First-principles data

An O atom (bonded to 1 In and 2 Ga; 3.11 Å from the defect) at an O vacancy holding one H (charge +1; as H on metal; the missing O was bonded to 1 In, 1 Ga and 1 Zn; nearest metals Ga at 2.0 Å, In at 2.3 Å, Zn at 2.5 Å, Ga at 2.8 Å and Ga at 3.2 Å) in non-crystalline InGaZnO4 was studied in r²SCAN (remark: such values missed their lab check; a learned potential made the glass), where its ¹⁷O quadrupolar coupling constant C_Q equals 3.51 MHz and its quadrupolar asymmetry parameter ηQ equals 0.37.